Simulation summary

[PET-MAD-S 1.6 (machine-learned potential)] Nb₅MoN₆ (P6̄m2, No. 187): elastic constant C44 = 162.7 GPa
[MACE-MPA-0 (machine-learned potential)] rhombohedral LiNbO₃ (R3c, No. 161): elastic constant C44 = 33.29 GPa, Poisson's ratio (Hill average) = 0.300, longitudinal speed of sound in a polycrystal = 5.889 km/s, transverse speed of sound in a polycrystal = 3.148 km/s, elastic Debye temperature = 468.1 K [experiment: C44 = 60.523 GPa (single crystal, constant electric field, ultrasonic), Poisson's ratio = 0.25, longitudinal speed of sound = 6570 m/s, transverse speed of sound = 3.777 km/s (trigonal, single crystal, 293 K, Hill average of single-crystal constants, adiabatic, resonance), Debye temperature = 569.2 K (293 K, from elastic constants, Hill average from single-crystal elastic constants, resonance)]
[PET-OMat-S (machine-learned potential)] YSc3Al2N6 (P3m1): elastic constant C44 = 119.8 GPa, Poisson's ratio (Hill average) = 0.244
[EAM (force field)] CoAg2Cu (P4mm): elastic constant C44 = 63.31 GPa, Poisson's ratio (Hill average) = 0.353, longitudinal speed of sound in a polycrystal = 4.296 km/s, transverse speed of sound in a polycrystal = 2.050 km/s, elastic Debye temperature = 281.2 K
[PET-MAD-S 1.6 (machine-learned potential)] K₅Sr₂Sb₃ (I4/mmm, No. 139): elastic constant C44 = 11.23 GPa
[PET-OMat-S (machine-learned potential)] AuYS₂ (P3m1, No. 156): elastic constant C44 = 12.08 GPa, Poisson's ratio (Hill average) = 0.395, longitudinal speed of sound in a polycrystal = 3.311 km/s, transverse speed of sound in a polycrystal = 1.382 km/s, elastic Debye temperature = 159.9 K
[PET-OMat-S+D3(BJ) (machine-learned potential)] Hf₂SSe₃ (P3̄m1, No. 164): elastic constant C44 = 15.13 GPa, Poisson's ratio (Hill average) = 0.207
[DFT-LDA] ε-In₂S₃: elastic constant C44 = 20.97 GPa, Poisson's ratio (Hill average) = 0.361, longitudinal speed of sound in a polycrystal = 4.905 km/s, transverse speed of sound in a polycrystal = 2.286 km/s, elastic Debye temperature = 275.5 K
[MACE-MPA-0 (machine-learned potential)] CoCu (P6̄m2, No. 187): elastic constant C44 = 46.97 GPa, Poisson's ratio (Hill average) = 0.337, longitudinal speed of sound in a polycrystal = 5.210 km/s, transverse speed of sound in a polycrystal = 2.581 km/s, elastic Debye temperature = 382.8 K
[PET-MAD-S 1.6 (machine-learned potential)] Lu₃Sc₂N₅ (R3̄m, No. 166): elastic constant C44 = 158.5 GPa
[GGA-PBE] AgCu₃O₂ (R3̄m, No. 166) (remark: doubtful): elastic constant C44 = 5.65 GPa, Poisson's ratio (Hill average) = 0.435, longitudinal speed of sound in a polycrystal = 3.643 km/s, transverse speed of sound in a polycrystal = 1.235 km/s, elastic Debye temperature = 170.8 K
[PET-OMat-S (machine-learned potential)] TiTaC (R3m, No. 160): elastic constant C44 = 24.19 GPa, Poisson's ratio (Hill average) = 0.371